TlGaBi2 (space group P4/mmm) by SCAN → formation energy 0.16 eV/atom
Hf3TiC4 (space group Cmmm) by r2SCAN meta-GGA (remark: doubtful: it includes the strain energy of another functional's geometry) → formation energy -1.11 eV/atom
TaFePtNi (space group P4mm) by PET-OMat-S (machine-learned potential) → formation energy -0.23 eV/atom
VPF (space group Cmmm) by GGA-PBEsol (remark: not the ground state) → formation energy -1.17 eV/atom
La2PbHfO6 (space group R-3) by r2SCAN+rVV10 → formation energy -3.19 eV/atom
Ba2AuGaH8 (space group P4mm) by PBE+D3(BJ) → formation energy -0.14 eV/atom
InSn (space group P6_3/mmc) by PBE+D3(BJ) → formation energy 0.07 eV/atom
TaMoN2 (space group P-3m1) by DFT-LDA (remark: doubtful: it includes the strain energy of another functional's geometry) → formation energy -1.07 eV/atom
TaMoN (space group I-4m2) by PET-OMAD-S (machine-learned potential) → formation energy -0.76 eV/atom
AgCuCd (space group Imma) by MACE-MPA-0 (machine-learned potential) → formation energy 0.06 eV/atom
Al7GaAs8 (space group Pm) by PBE+D4 → formation energy -0.42 eV/atom
Al2NP (space group P4/mmm) by GGA-PBE (remark: doubtful: it includes the strain energy of another functional's geometry) → formation energy -0.17 eV/atom